Compound & Symmetry & Case & Theory & Electron affinity [eV] \\
\hline
NaMg2InSe4 & I-42m & (100) surface, 9.4 Å film & BEEF-vdW & 4.4 \\
vacancy-ordered double perovskite Cs2SnBr6(111) surface & - & 6.2 Å thick film & PBE0@PBE & 3.9 \\
MgSnZn2O4(010) surface & Cm & 6.7 Å thick film & SG4 & 2.3 \\
HfSeTe & P21/m & ultrathin sheet, 2L & r2SCAN+rVV10 & 4.9 \\
IrAlF6(10-10) surface & R-3 & 4.3 Å thick film & vdW-DF2 & 6.7 \\
SbSeO & C2 & ultrathin sheet, 4L & PBEsol & 3.8 \\
ordered PbSe0.4Te0.6(100) surface & I4/mmm & 4.5 Å thick film & r2SCAN & 3.4 \\
LaCoC2(110) surface & Amm2 & 11.8 Å thick film & PBEsol & 3.0 \\